compound, space group, method, mean S-site bond distance (CN = 4) [angstrom]
lanarkite (Pb2SO5), -, r²SCAN, 1.486
monoclinic MgCd2ZnS4, Cm, r²SCAN, 2.472